{"compound": "GeSi2(11-20) slab", "space_group": "No. 156", "system": "H-passivated thin film, t = 3.9 Å", "method": "r2SCAN+rVV10", "ionization potential (IP) [eV]": 5.16}
{"compound": "Mg4CoO5", "space_group": "No. 166", "method": "PBEsol", "density of states N(E) averaged over approximately EF ± 0.4 eV [states/eV per atom]": 0.236, "spin polarization near the Fermi level [%]": -99.44, "maximum site-projected spin moment [Bohr magnetons]": 2.556}
{"compound": "MoRuN2(11-20) slab", "space_group": "No. 194", "system": "d_slab = 4.3 Å", "method": "PBEsol", "average nearest-neighbor distance ⟨dNN⟩ [angstrom]": 2.025, "film thickness t from the outermost nuclear positions [angstrom]": 2.734, "smallest interatomic separation [angstrom]": 2.011}
{"compound": "Ni4AgCuSn2", "space_group": "No. 123", "method": "PBE", "density of states N(E) averaged over approximately EF ± 0.4 eV [states/eV per atom]": 0.546}